Calculated properties

AuO (gold oxide) (space group P4_2/mmc, no. 131) was studied in r2SCAN, where its net magnetic moment equals 0.00 μB per atom.